Calculated properties

CCSD(T)//PBE0-D3(BJ) gives the gas-phase reaction Al(dmap)Cl2 → AlHCl2 + CH3N(CH3)CH2C(CH3)O (dmap: 1-dimethylamino-2-propoxide) (remark: the same calculation in ωB97M-V missed its lab check on main-group barriers; the saddle lies below the separated products) an activation enthalpy at 298 K (one step) of 257.3 kJ/mol.